## CoMn₂Ge [P4/mmm]
BEEF-vdW results
element-resolved orbital moment for the most magnetic element: 0.020 μB